Simulation summary

Q: What does HSE06 on r2SCAN geometries give for an In atom (bonded to 6 O; 3.49 Å from the defect) at an O vacancy holding one H (charge -1; as H on metal; the missing O was bonded to 4 Zn; nearest metals Zn at 1.8 Å, Zn at 1.9 Å, Zn at 2.4 Å, Zn at 2.6 Å and Zn at 3.2 Å) in amorphous In-Zn oxide (In:Zn = 1:5) (remark: such values missed their lab check, which had only other elements; a learned potential made the glass; it may ionize in a larger cell; metals trap two of the electrons, and in HSE06 such forms are almost never as stable as charge +1)?
A: The ¹¹⁵In quadrupole coupling C_Q (eQV_zz/h) is -242 MHz.

Task: estimate the r2SCAN ΔSCF on r2SCAN+rVV10 geometries result for an Al atom (bonded to 2 C, and to 3 Ru of the surface) of intact adsorbed AlHMe2 on pristine ruthenium (0001) substrate (coverage 0.99 per nm²) (remark: its lab check passed, but had no case like this; its calibration, in a metal, may not carry over; at best metastable, as a reacted form is lower).
Answer: Fermi-referenced Al 2p3/2 XPS binding energy calibrated to a single measured peak 72.40 eV